First-principles data

1. CuAgCl₈ (C2, no. 5): rev-vdW-DF2 (remark: doubtful: the cell and its end members may not have kept one structure) excess enthalpy over a mechanical mixture of C2/m AgCl₄ and C2/m CuCl₄ 6.789 meV atom⁻¹